Calculated properties

According to HSE06 hybrid DFT, Al at an interstitial site in bixbyite In2O3 [Ia-3, #206] (most stable configuration on the diffusion path) (remark: not checked against measurements) has a minimum principal component of the elastic dipole tensor, charge state +3, Fermi level at the valence band maximum (positive for expansion) of 19.9 eV, an intermediate principal component of the defect elastic dipole in charge state +3, Fermi energy at the valence-band maximum, positive for a defect that expands the host of 21.5 eV and a P_max(q = +3, EF = E_VBM), largest eigenvalue of the elastic dipole tensor (positive = expansion) of 25.0 eV. According to DD-r²SCAN, Li on C's site in C [Fd-3m] (in its lowest form at each charge) (remark: the spin is unsure) has a lowest eigenvalue of the elastic dipole tensor in charge state 0 (positive for lattice expansion) of 13.1 eV, a P2 (q = 0), elastic dipole tensor eigenvalue with P1 ≤ P2 ≤ P3 (positive for expansion) of 18.5 eV and a largest eigenvalue of the defect force-dipole tensor at charge 0 (positive when the defect expands the lattice) of 18.5 eV. At the HSE06 hybrid DFT level, Pd replacing Mg in MgO [Fm-3m, #225] (energetically preferred configuration in each charge state) (remark: the supercell may bias an open shell's anisotropy; not checked against measurements) shows a minimum principal component of the elastic dipole tensor, charge state -1, Fermi level at the valence band maximum (positive for expansion) of 8.2 eV, an intermediate principal component of the defect elastic dipole in charge state -1, Fermi energy at the valence-band maximum, positive for a defect that expands the host of 8.2 eV and a P_max(q = -1, EF = E_VBM), largest eigenvalue of the elastic dipole tensor (positive = expansion) of 16.2 eV. According to DD-r²SCAN, the Al-H pair (Al_{Si}–H_{i}) in beta-Si3N4 [P63/m, #176] (energetically preferred configuration in each charge state) (remark: the pair may not be bound; not checked against measurements) has a minimum principal component of the elastic dipole tensor, charge state -2, Fermi level at the valence band maximum (positive for expansion) of 11.5 eV, an intermediate principal component of the defect elastic dipole in charge state -2, Fermi energy at the valence-band maximum, positive for a defect that expands the host of 13.0 eV and a P_max(q = -2, EF = E_VBM), largest eigenvalue of the elastic dipole tensor (positive = expansion) of 20.0 eV. At the HSE06 hybrid DFT level, a carbon divacancy (V_{C}–V_{C}) in 4H-SiC (energetically preferred configuration in each charge state) (remark: not checked against measurements) shows a minimum principal component of the elastic dipole tensor, charge state +1, Fermi level at the valence band maximum (positive for expansion) of -23.8 eV, an intermediate principal component of the defect elastic dipole in charge state +1, Fermi energy at the valence-band maximum, positive for a defect that expands the host of -1.7 eV and a P_max(q = +1, EF = E_VBM), largest eigenvalue of the elastic dipole tensor (positive = expansion) of 12.4 eV. At the DD-r²SCAN level, Mo replacing Ge in argutite (GeO2) (energetically preferred configuration in each charge state) (remark: not checked against measurements) shows a minimum principal component of the elastic dipole tensor, charge state +2, Fermi level at the valence band maximum (positive for expansion) of 5.2 eV, an intermediate principal component of the defect elastic dipole in charge state +2, Fermi energy at the valence-band maximum, positive for a defect that expands the host of 12.4 eV and a P_max(q = +2, EF = E_VBM), largest eigenvalue of the elastic dipole tensor (positive = expansion) of 16.8 eV. At the r2SCAN meta-GGA level, Sb replacing Ti in anatase TiO2 (energetically preferred configuration in each charge state) (remark: not checked against measurements) shows a minimum principal component of the elastic dipole tensor, charge state +1, Fermi level at the valence band maximum (positive for expansion) of 6.4 eV, an intermediate principal component of the defect elastic dipole in charge state +1, Fermi energy at the valence-band maximum, positive for a defect that expands the host of 6.4 eV and a P_max(q = +1, EF = E_VBM), largest eigenvalue of the elastic dipole tensor (positive = expansion) of 7.2 eV. According to HSE06 hybrid DFT, Nb replacing Al in sapphire (Al2O3) (energetically preferred configuration in each charge state) (remark: the supercell may bias an open shell's anisotropy; not checked against measurements) has a lowest eigenvalue of the elastic dipole tensor in charge state 0 (positive for lattice expansion) of 15.2 eV, a P2 (q = 0), elastic dipole tensor eigenvalue with P1 ≤ P2 ≤ P3 (positive for expansion) of 17.8 eV and a largest eigenvalue of the defect force-dipole tensor at charge 0 (positive when the defect expands the lattice) of 17.8 eV. According to r2SCAN meta-GGA, Cr at an interstitial site in monoclinic ZrO2 (most stable configuration on the diffusion path) (remark: a rival form or path lies close; the supercell may bias an open shell's anisotropy; not checked against measurements) has a minimum principal component of the elastic dipole tensor, charge state +3, Fermi level at the valence band maximum (positive for expansion) of -4.2 eV, an intermediate principal component of the defect elastic dipole in charge state +3, Fermi energy at the valence-band maximum, positive for a defect that expands the host of 11.5 eV and a P_max(q = +3, EF = E_VBM), largest eigenvalue of the elastic dipole tensor (positive = expansion) of 19.7 eV. At the r2SCAN meta-GGA level, the Al-B pair (Al_{Si}–B_{Si}) in diamond cubic Si (energetically preferred configuration in each charge state) shows a lowest eigenvalue of the elastic dipole tensor in charge state 0 (positive for lattice expansion) of -15.2 eV, a P2 (q = 0), elastic dipole tensor eigenvalue with P1 ≤ P2 ≤ P3 (positive for expansion) of -2.9 eV and a largest eigenvalue of the defect force-dipole tensor at charge 0 (positive when the defect expands the lattice) of -2.9 eV. According to DD-r²SCAN, the Li-Sn pair (Li_{Zn}–Sn_{In}) in InGaZnO4 [P2/m, #10] (cation-ordered structure, lowest-energy configuration for each charge state) (remark: the pair may not be bound; the supercell may bias an open shell's anisotropy; not checked against measurements) has a minimum principal component of the elastic dipole tensor, charge state +2, Fermi level at the valence band maximum (positive for expansion) of -3.6 eV, an intermediate principal component of the defect elastic dipole in charge state +2, Fermi energy at the valence-band maximum, positive for a defect that expands the host of 0.3 eV and a P_max(q = +2, EF = E_VBM), largest eigenvalue of the elastic dipole tensor (positive = expansion) of 10.6 eV. At the HSE06 hybrid DFT level, the O-Si pair (O_{N}–Si_{Al}) in wurtzite AlN (energetically preferred configuration in each charge state) (remark: not checked against measurements) shows a lowest eigenvalue of the elastic dipole tensor in charge state 0 (positive for lattice expansion) of -1.4 eV, a P2 (q = 0), elastic dipole tensor eigenvalue with P1 ≤ P2 ≤ P3 (positive for expansion) of -1.3 eV and a largest eigenvalue of the defect force-dipole tensor at charge 0 (positive when the defect expands the lattice) of 12.0 eV. According to r2SCAN meta-GGA, Co replacing Ga in wurtzite GaN [P63mc, #186] (energetically preferred configuration in each charge state) (remark: not checked against measurements) has a minimum principal component of the elastic dipole tensor, charge state +1, Fermi level at the valence band maximum (positive for expansion) of -2.0 eV, an intermediate principal component of the defect elastic dipole in charge state +1, Fermi energy at the valence-band maximum, positive for a defect that expands the host of 1.0 eV and a P_max(q = +1, EF = E_VBM), largest eigenvalue of the elastic dipole tensor (positive = expansion) of 1.0 eV. At the RPBE level, Cu on Mo's site in alpha-MoSi2 [I4/mmm] (remark: not checked against measurements) shows a minimum principal component of the elastic dipole tensor (positive = expansive) of -1.9 eV, a middle principal value of the elastic dipole tensor Pij (positive = expands the crystal) of 2.5 eV and a highest principal component of the elastic dipole tensor, P_max (positive for expansion of the host) of 2.5 eV. According to DFT (PBEsol), Mn on Ti's site in C54 TiSi2 [Fddd] (remark: not checked against measurements) has a minimum principal component of the elastic dipole tensor (positive = expansive) of -8.4 eV, a middle principal value of the elastic dipole tensor Pij (positive = expands the crystal) of -8.4 eV and a highest principal component of the elastic dipole tensor, P_max (positive for expansion of the host) of -7.3 eV. According to DFT (PBEsol), the Ca-vacancy pair (Ca_{Zn}–V_{Zn}) in B4 ZnO (most stable configuration on the diffusion path) (remark: a rival form or path lies close; not checked against measurements) has a minimum principal component of the elastic dipole tensor, charge state -2, Fermi level at the valence band maximum (positive for expansion) of -1.4 eV, an intermediate principal component of the defect elastic dipole in charge state -2, Fermi energy at the valence-band maximum, positive for a defect that expands the host of 8.1 eV and a P_max(q = -2, EF = E_VBM), largest eigenvalue of the elastic dipole tensor (positive = expansion) of 8.2 eV. At the HSEsol level, an oxygen–zirconium divacancy (V_{O}–V_{Zr}) in ordered Hf0.5Zr0.5O2 [Pc, #7] (ordered alloy, lowest-energy configuration for each charge state) (remark: the supercell may bias an open shell's anisotropy; not checked against measurements) shows a minimum principal component of the elastic dipole tensor, charge state -3, Fermi level at the valence band maximum (positive for expansion) of 1.4 eV, an intermediate principal component of the defect elastic dipole in charge state -3, Fermi energy at the valence-band maximum, positive for a defect that expands the host of 12.4 eV and a P_max(q = -3, EF = E_VBM), largest eigenvalue of the elastic dipole tensor (positive = expansion) of 15.2 eV. According to HSE06 hybrid DFT, Au at an interstitial site in monoclinic HfO2 (energetically preferred configuration in each charge state) (remark: a doubtful state; not checked against measurements) has a minimum principal component of the elastic dipole tensor, charge state -1, Fermi level at the valence band maximum (positive for expansion) of 9.0 eV, an intermediate principal component of the defect elastic dipole in charge state -1, Fermi energy at the valence-band maximum, positive for a defect that expands the host of 18.9 eV and a P_max(q = -1, EF = E_VBM), largest eigenvalue of the elastic dipole tensor (positive = expansion) of 23.2 eV. According to r2SCAN meta-GGA, Fe replacing Ni in MnP-type NiSi [Pnma, #62] (remark: not checked against measurements) has a minimum principal component of the elastic dipole tensor (positive = expansive) of -2.3 eV, a middle principal value of the elastic dipole tensor Pij (positive = expands the crystal) of -2.2 eV and a highest principal component of the elastic dipole tensor, P_max (positive for expansion of the host) of 1.8 eV. According to DD-r²SCAN, the P-P pair (P_{Ge}–P_{Si}) in zinc-blende Si0.5Ge0.5 [F-43m, #216] (ordered alloy, lowest-energy configuration for each charge state) (remark: not checked against measurements) has a minimum principal component of the elastic dipole tensor, charge state +1, Fermi level at the valence band maximum (positive for expansion) of -5.2 eV, an intermediate principal component of the defect elastic dipole in charge state +1, Fermi energy at the valence-band maximum, positive for a defect that expands the host of -5.2 eV and a P_max(q = +1, EF = E_VBM), largest eigenvalue of the elastic dipole tensor (positive = expansion) of 5.9 eV. At the HSEsol level, Ca replacing Ga in monoclinic Ga2O3 (energetically preferred configuration in each charge state) (remark: the supercell may bias an open shell's anisotropy; not checked against measurements) shows a minimum principal component of the elastic dipole tensor, charge state +1, Fermi level at the valence band maximum (positive for expansion) of 5.3 eV, an intermediate principal component of the defect elastic dipole in charge state +1, Fermi energy at the valence-band maximum, positive for a defect that expands the host of 13.1 eV and a P_max(q = +1, EF = E_VBM), largest eigenvalue of the elastic dipole tensor (positive = expansion) of 18.3 eV. At the HSE06 hybrid DFT level, interstitial Mg in CuAu-I ordered InGaAs2 [P-4m2] (an ordered alloy, in the lowest form on its migration path) (remark: a rival form or path lies close; not checked against measurements) shows a minimum principal component of the elastic dipole tensor, charge state +2, Fermi level at the valence band maximum (positive for expansion) of 6.1 eV, an intermediate principal component of the defect elastic dipole in charge state +2, Fermi energy at the valence-band maximum, positive for a defect that expands the host of 10.4 eV and a P_max(q = +2, EF = E_VBM), largest eigenvalue of the elastic dipole tensor (positive = expansion) of 10.4 eV. According to DD-r²SCAN, the Mg-H pair (Mg_{Ga}–H_{i}) in zinc-blende GaP [F-43m, #216] (energetically preferred configuration in each charge state) (remark: not checked against measurements) has a lowest eigenvalue of the elastic dipole tensor in charge state 0 (positive for lattice expansion) of 8.1 eV, a P2 (q = 0), elastic dipole tensor eigenvalue with P1 ≤ P2 ≤ P3 (positive for expansion) of 9.0 eV and a largest eigenvalue of the defect force-dipole tensor at charge 0 (positive when the defect expands the lattice) of 9.0 eV. At the DFT (PBEsol) level, a Mg-vacancy complex (Mg_{Cu}–V_{Cu}) in fcc Cu (most stable configuration on the diffusion path) (remark: this method missed its lab check) shows a minimum principal component of the elastic dipole tensor (positive = expansive) of -0.7 eV, a middle principal value of the elastic dipole tensor Pij (positive = expands the crystal) of 2.1 eV and a highest principal component of the elastic dipole tensor, P_max (positive for expansion of the host) of 3.3 eV. At the DD-r²SCAN level, Al on La's site next to interstitial H in hexagonal La2O3 [P-3m1] (in its lowest form at each charge) (remark: not checked against measurements) shows a minimum principal component of the elastic dipole tensor, charge state -1, Fermi level at the valence band maximum (positive for expansion) of -8.0 eV, an intermediate principal component of the defect elastic dipole in charge state -1, Fermi energy at the valence-band maximum, positive for a defect that expands the host of -5.8 eV and a P_max(q = -1, EF = E_VBM), largest eigenvalue of the elastic dipole tensor (positive = expansion) of 1.5 eV. According to DFT (PBEsol), a Nb substitutional in α-Co (remark: the same calculation in RPBE missed its lab check) has a minimum principal component of the elastic dipole tensor (positive = expansive) of 8.1 eV, a middle principal value of the elastic dipole tensor Pij (positive = expands the crystal) of 8.4 eV and a highest principal component of the elastic dipole tensor, P_max (positive for expansion of the host) of 8.4 eV.